DFT results

According to GGA-PBE, thiogallate-type cadmium aluminum sulfide has a lowest optical phonon at the zone centre (negative if imaginary) of 87.03 cm⁻¹, a mean electronic relative permittivity of 5.021, a long-wavelength refractive index (mean over directions) of 2.241 and a birefringence (extraordinary less ordinary index) of -0.030.
According to SevenNet-l3i5 (machine-learned potential), Cu1 Sb1 Ti1 in P6_3/mmc, No. 194 has a lowest optical phonon at the zone centre (negative if imaginary) of -72.55 cm⁻¹.
According to PBE+D3(BJ), S1 Se1 Sn1 in P2/m, No. 10 (+3% uniaxial deformation along [001]) (remark: doubtful: the pseudopotential, basis or grid may have caused an error) has a lowest optical phonon at the zone centre (negative if imaginary) of 65.77 cm⁻¹.
According to GGA-PBEsol, NiSi2 in Fm-3m (at 4.5 GPa) has a lowest optical phonon at the zone centre (negative if imaginary) of 330.2 cm⁻¹.
According to PET-OMAD-S (machine-learned potential), NaYAsBr in R3m (-1% biaxial strain in the (0001) plane) has a lowest optical phonon at the zone centre (negative if imaginary) of 76.62 cm⁻¹.
At the r²SCAN level, Mg3 S2 Te1 in P3m1, No. 156 shows a lowest optical phonon at the zone centre (negative if imaginary) of 49.02 cm⁻¹.
According to GGA-PBEsol, N2 Ta1 W1 in Pmm2, No. 25 (biaxial ε_∥ = +1%, (010) plane) has a lowest optical phonon at the zone centre (negative if imaginary) of 131.6 cm⁻¹.
According to MACE-MPA-0 (machine-learned potential), Ag2MgC2O6 in R-3 has a lowest optical phonon at the zone centre (negative if imaginary) of 53.08 cm⁻¹.
At the GGA-PBEsol level, O6 Pb1 Pt2 Sr1 in P-6m2, No. 187 shows a lowest optical phonon at the zone centre (negative if imaginary) of -68.26 cm⁻¹.
At the GGA-PBE level, zinc blende cadmium(II) selenide (-1.5% uniaxial deformation along [001]) shows a lowest optical phonon at the zone centre (negative if imaginary) of 155.3 cm⁻¹.
According to GGA-PBE, InAlSb2 in P-4m2 has a lowest optical phonon at the zone centre (negative if imaginary) of 51.30 cm⁻¹.
At the SevenNet-0 (machine-learned potential) level, CdLaYO4 in I4mm shows a lowest optical phonon at the zone centre (negative if imaginary) of -159.8 cm⁻¹.
According to DFT-LDA, Ge1 Si3 in P2/m, No. 10 has a lowest optical phonon at the zone centre (negative if imaginary) of 76.86 cm⁻¹.
At the MACE-MPA-0 (machine-learned potential) level, TaOTe in Cmmm shows a lowest optical phonon at the zone centre (negative if imaginary) of -116.5 cm⁻¹.
According to GGA-PBEsol, zinc telluride (ZnTe) in P6_222, No. 180 has a lowest optical phonon at the zone centre (negative if imaginary) of 45.48 cm⁻¹.
According to GGA-PBEsol, cesium silicofluoride (Cs2SiF6) in Fm-3m, No. 225 (in the unit cell of Tl2SiF6) has a lowest optical phonon at the zone centre (negative if imaginary) of 84.67 cm⁻¹, a mean electronic relative permittivity of 2.229, a long-wavelength refractive index (mean over directions) of 1.493 and a birefringence (extraordinary less ordinary index) of 0.000. In experiments on unstrained Cs2SiF6 (cubic, Fm-3m), the refractive index is 1.391 (at 589 nm).
At the GGA-PBEsol level, Ge3 Sn1 in P-3m1, No. 164 shows a lowest optical phonon at the zone centre (negative if imaginary) of 35.96 cm⁻¹.
According to PET-OMat-S (machine-learned potential), LiMn2O4 in Imma (remark: not the ground state) has a lowest optical phonon at the zone centre (negative if imaginary) of 117.2 cm⁻¹.
According to GGA-PBEsol, Hg3 Se1 Te2 in Imm2, No. 44 has a lowest optical phonon at the zone centre (negative if imaginary) of 19.98 cm⁻¹.
At the DFT-LDA level, Tl in P63/mmc shows a lowest optical phonon at the zone centre (negative if imaginary) of 33.54 cm⁻¹.
At the SevenNet-l3i5 (machine-learned potential) level, Mo3RuNi2Si3 in P3m1 shows a lowest optical phonon at the zone centre (negative if imaginary) of -40.13 cm⁻¹.
At the GGA-PBEsol level, Al3 Ga1 O6 in R-3, No. 148 ((0001) biaxial strain, ε_∥ = +2%, ε_⊥ = 0) shows a lowest optical phonon at the zone centre (negative if imaginary) of 197.6 cm⁻¹, a mean electronic relative permittivity of 3.445, a long-wavelength refractive index (mean over directions) of 1.856 and a birefringence (extraordinary less ordinary index) of 0.011.
At the MACE-MPA-0 (machine-learned potential) level, Mn6PtNi in P4/mmm shows a lowest optical phonon at the zone centre (negative if imaginary) of 117.5 cm⁻¹.
According to PW91, rutile plumbic oxide (-1% uniaxial deformation along [001]) has a lowest optical phonon at the zone centre (negative if imaginary) of -97.62 cm⁻¹.
According to SevenNet-l3i5 (machine-learned potential), Cd2 Ga1 In1 O5 in P6_3/mmc, No. 194 has a lowest optical phonon at the zone centre (negative if imaginary) of 20.54 cm⁻¹.
According to GGA-PBE, Ga3PAs2 in Imm2 (on the lattice of In3PAs2) has a lowest optical phonon at the zone centre (negative if imaginary) of 78.89 cm⁻¹.
At the PBE+D3(BJ) level, Ge1 S1 Se1 in P3m1, No. 156 (in the unit cell of SnSSe) shows a lowest optical phonon at the zone centre (negative if imaginary) of 126.2 cm⁻¹.
At the PET-MAD-S 1.6 (machine-learned potential) level, Hf1 Si4 Ta2 V1 in Pmm2, No. 25 (remark: doubtful: it relaxed to a cell whose proportions differ from the given one's by over 8%) shows a lowest optical phonon at the zone centre (negative if imaginary) of -58.85 cm⁻¹.
According to PBE+D3(BJ), epsilon-indium(II) selenide in P-6m2, No. 187 ((0001) biaxial strain, ε_∥ = +3%, ε_⊥ = 0) has a lowest optical phonon at the zone centre (negative if imaginary) of 17.22 cm⁻¹.
According to PET-OMat-S (machine-learned potential), magnesium silicon diphosphide (MgSiP2) in P3m1, No. 156 has a lowest optical phonon at the zone centre (negative if imaginary) of 91.34 cm⁻¹.
At the GFN1-xTB (tight binding) level, ZnAg6Cl8 in Fm-3m shows a lowest optical phonon at the zone centre (negative if imaginary) of 23.28 cm⁻¹.
At the PET-MAD-S 1.6+D3(BJ) (machine-learned potential) level, a sheet of WSTe shows a lowest optical phonon at the zone centre (negative if imaginary) of 150.4 cm⁻¹.